Computed values

arsenic replacing one molybdenum atom 1.7 Å beneath the silicon-terminated (101̄1) face of hexagonal MoSi₂, arsenic relaxes away from the ideal site by rev-vdW-DF2 (remark: this method missed its lab check on pure metals; metastable, as the impurity lies lower away from the site) → As-on-Mo defect formation energy E_f (chemical potentials: gas-phase AsH₃ − 3/2 H₂ for As, elemental solid for Mo) 0.94 eV, E_seg (vs. equivalent site 4.6 Å deep, negative when this site is preferred) -2.89 eV
reaction SiCl2OC(CH3)(CHC(CH3)(O))* → SiClOC(CH3)(CHC(CH3)(O))* + Cl* on Ni/Si-terminated NiSi(010) (axes b < a < c) by harmonic transition-state theory on RPBE//rev-vdW-DF2 → decadic logarithm of the forward rate coefficient in s⁻¹ at 200 °C 7.3, decadic logarithm of the forward rate coefficient in s⁻¹ at 300 °C 8.2, decadic logarithm of the forward rate coefficient in s⁻¹ at 400 °C 8.8, lg(k_rev/s⁻¹) at 300 °C, site-normalised, unit coverages 5.2
(0001)-oriented wurtzite GaN between short-circuited (110)-oriented NiAl electrodes, monodomain ferroelectric 8 cation layers thick, CsCl-type NiAl constrained to its in-plane lattice, abrupt interfaces by LDA on r2SCAN+rVV10 geometries (remark: the same calculation in r2SCAN+rVV10 missed its lab check; a band edge is near the Fermi level in r2SCAN+rVV10, so carriers may spill into the film; includes any change in the interface's bonding) → n-type SBH difference between polarization states (away from minus toward the electrode) -0.76 eV
GaP, V_Ga center, charge -2, spin 1/2, about C3v symmetry, nucleus: Ga with 4 P at 2.36 to 2.39 Å, 2.36 Å from the atom with the most spin, mean of 3 alike by DFT-HSE06 (remark: the isotropic part lacks core polarization) → gallium-69 hyperfine parameter along the principal axis of weakest coupling -36.7 MHz, intermediate-magnitude principal value of the ⁶⁹Ga hyperfine tensor -43.2 MHz, ⁶⁹Ga A-tensor eigenvalue of largest magnitude -46.6 MHz
third transition state in the aqueous cleavage of the Si-O bond of SiF3-OPO(OH)2 (a cluster model of phosphosilicate glass) by water, 3 further explicit waters, in pure water, associative path; at this point: Si-O breaks by ωB97M-V/SMD//B3LYP-D4 → WBI(Si–O_leaving) 0.24, intrinsic atomic orbital partial charge on the central silicon atom 2.06 e, IAO partial charge of the leaving oxygen atom -0.99 e
F on O's site in amorphous In-Ga-Zn oxide (In:Ga:Zn = 5:1:6), at an O site originally bonded to Ga at 1.90 Å, Zn at 1.97 Å, In at 2.11 Å, Zn at 2.12 Å by DD-PBE0 (remark: a learned potential made the glass; not checked against measurements; one site in one model; includes a lasting rearrangement of the glass) → (1+/1−) transition level below the conduction band -0.91 eV
H loss from cyclo[C(CCH₂)CHCH(O)CHCH]* to the surface, giving cyclo[C(CCH)CHCH(O)CHCH]* + H*, on Ru(101̄1) by RPBE//rev-vdW-DF2 → forward barrier Ea,fwd, referenced to the adsorbed reactant 0.42 eV
wurtzite GaN doped with 8.33% Er on the cation sites, zero stress, one Ga₄₄Er₄N₄₈ special quasirandom structure (SQS), single-domain by DFT-r2SCAN (remark: not checked against measurements) → C11 322 GPa, C12 132 GPa, C13 106 GPa, C33 333 GPa, C44 88 GPa
clean Mo(110) surface, reaction HexSH → C6H13* + S* + H* (in which further bonds part too; HexSH = hexanethiol), supercell area of 1.12 nm² by r2SCAN+rVV10 (remark: crowded by its periodic images) → dTS(C–S) of the bond cleaved in the reaction 2.27 angstrom, lower bound on the magnitude of the imaginary vibrational frequency at the transition state 311 1/cm
free pair of neutral potassium and tin atoms, lowest state found, referenced to the free atoms by scalar-relativistic CCSD(T) (remark: not checked against measurements) → interaction energy ΔE_int at 1.3 Å 52.92 eV, interaction energy ΔE_int at 1.4 Å 36.85 eV, interaction energy ΔE_int at 1.5 Å 25.75 eV, interaction energy ΔE_int at 1.6 Å 18.10 eV, interaction energy ΔE_int at 1.8 Å 9.138 eV, interaction energy ΔE_int at 2 Å 4.678 eV
process SiHFBrI(g) + e⁻ → SiFBrI(g) + H⁺(g) + 2e⁻ by ωB97M-V//ωB97X-D3(BJ) (remark: not checked against measurements) → thermochemical threshold at 0 K 17.27 eV
bare W(110), MoCl5 adsorbed on a full inhibitor layer of 3-hexyne (bound by hexyne → C6H9* + ½ H2; 3.4 per nm²), less one molecule per cell,, 1.48 nm² cell, gas at 10 Pa by transition-state theory on optB88-vdW//r2SCAN+rVV10 (remark: not checked against measurements; with estimated vibrations) → log10 of the equilibrium fractional coverage of the molecular (non-dissociated) precursor state at 400 °C, ignoring its reactions 0.0